Simulation summary

Sr3ScFe2O9 in P-3m1, La substituting for Sr (site 2 of 2), 1 in 9 by GAM (remark: doubtful: it includes the strain energy of another functional's geometry) => energy of substitution -3.02 eV
TaCo₂P₂ in P-3m1, no. 164, Cl dopant on a P site (Cl(P)), 1-in-12 replacement by PET-OMAD-S (machine-learned potential) => energy of substitution 3.04 eV
CdSnPSb in I2₁2₁2₁, no. 24, vanadium dopant on a Sn site, 1-in-8 replacement by PET-OMat-S (machine-learned potential) => energy of substitution 0.62 eV
epsilon-gallium selenide, B dopant on a Se site (B(Se)) (site 1 of 2), 1-in-16 replacement by MACE-MPA-0+D3(BJ) (machine-learned potential) => energy of substitution 3.71 eV
LaPd₄Ga in Cmmm, no. 65, In dopant on a Ga site (In(Ga)), 1-in-6 replacement by SevenNet-0 (machine-learned potential) => energy of substitution 0.60 eV
D019 WIr₃, Rh dopant on a W site (Rh(W)), 1-in-6 replacement by PBEsol => energy of substitution 1.78 eV
GeSi₄O₁₀ in Cm, no. 8, S dopant on an O site (S(O)) (site 3 of 7), 1-in-20 replacement by HSE06 => energy of substitution 3.41 eV
orthorhombic indium monosulfide in Pnnm, no. 58, Be dopant on a S site (Be(S)), 1-in-16 replacement by r2SCAN => energy of substitution 3.48 eV
Sc3GaO in P63/mmc, In substituting for Ga, 1 in 6 by PET-OMAD-S (machine-learned potential) => energy of substitution 0.14 eV
Mg₃Ru₂Ga₃ in P-62m, no. 189, Ni dopant on a Ru site (Ni(Ru)), 1-in-6 replacement by PBEsol => energy of substitution 0.01 eV
BaMg₂Ge₂ in I4/mmm, no. 139, Pb dopant on a Mg site (Pb(Mg)), 1-in-10 replacement by HSE06 => energy of substitution 1.19 eV
La3Ga4Cl in I4/mcm, In substituting for Ga, 1 in 16 by HSE06 => energy of substitution 0.34 eV
Hg₂Zn₂S₃Te in Pm, no. 6, Sb dopant on a Te site (Sb(Te)) (next to 3 Hg and 1 Zn), 1-in-4 replacement by r2SCAN => energy of substitution 0.87 eV
TiWCoPt in Pmmm, Ir substituting for Pt, 1 in 8 by r2SCAN => energy of substitution 0.19 eV
breyite (calcium metasilicate) in P-1, no. 2, H dopant on an O site (H(O)) (site 1 of 9), 1-in-36 replacement by LDA (remark: doubtful: it includes the strain energy of another functional's geometry) => energy of substitution 7.51 eV
Sc₁₀Ga₃As₃ in P-62m, no. 189, Zn dopant on a Ga site (Zn(Ga)), 1-in-6 replacement by HSE06 => energy of substitution 1.20 eV
Sr₂PdNiAs₄ in Pm, no. 6, Pt dopant on a Pd site (Pt(Pd)), 1-in-4 replacement by HSE06 => energy of substitution -0.06 eV
YCu₃Se₃ in R-3, no. 148, Mg dopant on a Cu site (Mg(Cu)), 1-in-12 replacement by r2SCAN => energy of substitution -0.17 eV
Ni₉Zn₂Sb in P4/mmm, no. 123, Pb dopant on a Sb site (Pb(Sb)), 1-in-4 replacement by r2SCAN => energy of substitution 1.32 eV
Ti₁₂AgZn₃ in P4/mmm, no. 123, Ga dopant on a Zn site (Ga(Zn)) (site 1 of 2), 1-in-6 replacement by HSE06 => energy of substitution -1.19 eV
TaWV₂S₈ in P-6m2, no. 187, Cl dopant on a S site (Cl(S)) (site 4 of 4), 1-in-24 replacement by r²SCAN+D3(BJ) (remark: doubtful: it includes the strain energy of another functional's geometry) => energy of substitution 1.16 eV
černýite (copper cadmium tin sulfide), Au dopant on a Cu site (Au(Cu)), 1-in-8 replacement by HSE06 (remark: doubtful: it includes the strain energy of another functional's geometry) => energy of substitution 1.05 eV
Mg₅ZnGa₂ in P6₃/mmc, no. 194, Li dopant on a Zn site (Li(Zn)), 1-in-6 replacement by N12 (remark: doubtful: it includes the strain energy of another functional's geometry) => energy of substitution 0.12 eV
Ti₃Sn in Pm-3m, no. 221, Hf dopant on a Sn site (Hf(Sn)), 1-in-8 replacement by optB88-vdW (remark: doubtful: it includes the strain energy of another functional's geometry) => energy of substitution 1.14 eV